First-principles data

Cs2NaZnF6 (cesium sodium zinc fluoride) (Fm-3m), at 16 GPa by AM05 (remark: doubtful: the average over energy may be far from the value at the Fermi level itself, and can even change the other way) -> D(E) averaged from about 0.2 eV below to about 0.2 eV above EF 1.078 states/eV per atom
YNi4Si (Cmmm) by DFT-r2SCAN -> D(E) averaged from about 0.2 eV below to about 0.2 eV above EF 0.585 states/eV per atom
PtCoO2 (platinum cobalt oxide) (R-3m), +3% shear deformation between [1-100] and [11-20] by r2SCAN+SOC -> D(E) averaged from about 0.2 eV below to about 0.2 eV above EF 0.113 states/eV per atom, strain energy per atom 3.078 meV/atom, stress in shear 3.266 GPa
YTi2Ga4 (I4/mmm) by DFT-HSE06 (remark: doubtful: the average over energy may be far from the value at the Fermi level itself, and can even change the other way) -> D(E) averaged from about 0.2 eV below to about 0.2 eV above EF 0.485 states/eV per atom
intermetallic PtCo4Pd (P2/m) by DFT-r2SCAN -> D(E) averaged from about 0.2 eV below to about 0.2 eV above EF 0.778 states/eV per atom, spin polarization around the Fermi energy -59.54 %, highest spin moment of any atom 2.039 Bohr magnetons
intermetallic ZrV4W (F-43m) by DFT-HSE06 -> D(E) averaged from about 0.2 eV below to about 0.2 eV above EF 1.127 states/eV per atom, C11 172.1 GPa, C12 225.2 GPa, C44 27.21 GPa
Cr3C (chromium carbide) (Immm) by DFT-r2SCAN -> D(E) averaged from about 0.2 eV below to about 0.2 eV above EF 0.965 states/eV per atom, Fermi velocity averaged over the Fermi surface 2.957 10⁵ m/s
In2GaAlSb4 (indium gallium aluminum antimonide) (P3m1) by WC -> D(E) averaged from about 0.2 eV below to about 0.2 eV above EF 0.034 states/eV per atom